- SrInAs (space group P-6m2, #187): TM energy of formation -0.59 eV per atom
- Cu2Cd3Sn (space group Cmmm): HSE06 hybrid DFT energy of formation 0.11 eV per atom
- NdCuSn3 (space group I4mm, #107): r2SCAN meta-GGA (remark: not the ground state) energy of formation -0.33 eV per atom
- CaMnAu2 (space group Fm-3m): SevenNet-l3i5 (machine-learned potential) energy of formation -0.36 eV per atom
- TaW7 (space group Immm, #71): N12 (remark: doubtful: it includes the strain energy of another functional's geometry) energy of formation -0.05 eV per atom
- LaPtGa5 (space group P4/mmm, #123): LAK (remark: doubtful: it includes the strain energy of another functional's geometry) energy of formation -0.59 eV per atom
- MgSnF6 (space group P-31c, #163): DFT-LDA (remark: doubtful: it includes the strain energy of another functional's geometry) energy of formation -3.12 eV per atom
- PbSi4C (space group P3m1, #156): r²SCAN+rVV10 energy of formation 0.28 eV per atom
- RbKC2 (space group P-1, #2): r2SCAN meta-GGA energy of formation 0.14 eV per atom
- Y3Co7Pt2 (space group R-3m, #166): r2SCAN meta-GGA energy of formation -0.32 eV per atom
- Fe2Pt7 (space group Fmmm): DFT-LDA (remark: doubtful: it includes the strain energy of another functional's geometry) energy of formation -0.13 eV per atom
- VTi2Si3C6 (space group P3m1): r2SCAN meta-GGA energy of formation -0.16 eV per atom
- Ba2SO (space group Pmma, #51): N12 energy of formation -2.07 eV per atom
- IrSn (space group Pm-3m, #221): DFT (PBEsol) energy of formation 0.07 eV per atom
- La3O (space group P6322): SevenNet-l3i5 (machine-learned potential) energy of formation -1.37 eV per atom
- Li2AgSb (space group Amm2, #38): DFT-LDA (remark: doubtful: it includes the strain energy of another functional's geometry) energy of formation -0.11 eV per atom
- Mo6Ru7 (space group R-3m): PET-OMat-S (machine-learned potential) energy of formation 0.14 eV per atom
- C9H14F6N2O4 (space group P21): r²SCAN+D3(BJ) (remark: doubtful: it includes the strain energy of another functional's geometry) energy of formation -0.80 eV per atom
- Hf7Mo (space group P4/mmm, #123): HSE06 hybrid DFT energy of formation 0.12 eV per atom
- MnFe5Ga4 (space group P4/mmm, #123): DFT (PBEsol) energy of formation -0.10 eV per atom
- Nb3Ag (space group Pm-3n, #223): HSE06 hybrid DFT energy of formation 0.24 eV per atom
- Nb2Mn2FeAl (space group Cmcm, #63): PET-OMat-S (machine-learned potential) energy of formation -0.28 eV per atom
- Sc2PtGa (space group P4/mmm, #123): r2SCAN meta-GGA energy of formation -1.01 eV per atom
- Ca2YO3 (space group P-3m1, #164): DFT-LDA (remark: doubtful: it includes the strain energy of another functional's geometry) energy of formation -3.29 eV per atom